TiNbW2Al12 intermetallic [Pmmm, #47] ([100] axis strained by +1.5%, remaining dimensions unchanged) was studied in HSE03, where its DOS near EF (about ±0.4 eV) equals 0.275 states/eV per atom.
strontium lanthanum nitride (Sr5LaN4) [C2/m, #12] (+0.5% (100) biaxial strain) was studied in vdW-DF-cx (remark: doubtful: the average over energy may be far from the value at the Fermi level itself, and can even change the other way), where its DOS near EF (about ±0.2 eV) equals 0.291 states/eV per atom.
Within DFT (PBEsol), hexagonal SrNiO3 [P63/mmc] (-1.5% uniaxial strain along [1-100]) is found to have an E_strain of 1.357 meV atom⁻¹ and an applied uniaxial stress (σ > 0 for tension) of -2.504 GPa.
La3Cu2Sn4 intermetallic [C2/m, #12] (+2% (100) biaxial strain) was studied in HISS, where its calculated electronic band gap equals 0.00 eV.
Within r²SCAN+rVV10, Pb2CaB6O12 [R-3] (-0.75% biaxial strain in the (0001) plane) is found to have a lattice strain Δd/d0 of the (0001) planes of 0.505 %.
Y2MnNi4As3 [P-4m2] was studied in DFT-LDA (remark: doubtful: it includes the strain energy of another functional's geometry), where its heat of formation equals -0.76 eV atom⁻¹.
Within rigid-ion Morse (force field), ZnTiGeO5 [C2/c, #15] is found to have a K0 of 146 GPa.
Ti5NbNi6 intermetallic [Immm, #71] was studied in DFT (PBEsol), where its heat of formation equals -0.38 eV atom⁻¹.